Computed values

regular Si-Si bond with added F near the interface of SiO2 on relaxed Si0.5Ge0.5(001), depth in Si0.5Ge0.5 = 0.7 Å, relative to interface 2 / DFT-r2SCAN (remark: one site in one model; shallow levels aren't counted; the passivant doesn't stay bonded at the defect) / q(EF = E_VBM), Si0.5Ge0.5: 1 e / thermodynamically stable charge state at EF = E_CBM in Si0.5Ge0.5: -1 e